DFT results

Compound	Space group	System	Functional	Efficiency η of a metalens zone (λ = 365 nm) [%]
HfO3Sn	R3m, rhombohedral	-	Meep, on r²SCAN with the gap of HSE06	86
CaLiO6TaTi	P4_2/n, tetragonal	gap: G0W0, wavelength: 365, pitch: 164, height: 292	Meep, on r²SCAN with the gap of G₀W₀@r²SCAN	74
O9Sc2Ti3	Cmcm, orthorhombic	-	Meep, on r²SCAN with the gap of HSE06	77
O7Sc2Ti2	Fd-3m, cubic	-	Meep, on r²SCAN with the gap of HSE06	86